DFT results

According to rSCAN, the (11-20) surface of Zn3STe2 (P3m1) (4.1 Å film) has an E_vac − E_CBM of 2.86 eV. According to LDA, a (11-20) slab of InAl2Sb3 (P3m1, trigonal) (d_slab = 6.6 Å) has an E_vac − E_CBM of 4.99 eV.